tetragonal (P4mm) BaTiO3(001) sandwiched between short-circuited Pt(001) electrodes, 17 cation planes thick, ending in BaO, fcc Pt strained to fit the film, abrupt single-domain model, with La in place of all the outermost cations at its top interface, polarized away from the top interface, reached by spontaneous reversal from the opposite polarity, planes counted from the interface that the polarization points away from / r2SCAN+rVV10 (remark: not checked against measurements) / mean net Bader charge on the cations of cation layer 7 1.56 e / mean net Bader charge on the cations of cation layer 8 2.29 e / mean net Bader charge on the cations of cation layer 9 1.56 e / mean net Bader charge on the cations of cation layer 10 2.29 e / mean net Bader charge on the cations of cation layer 11 1.56 e / mean net Bader charge on the cations of cation layer 12 2.28 e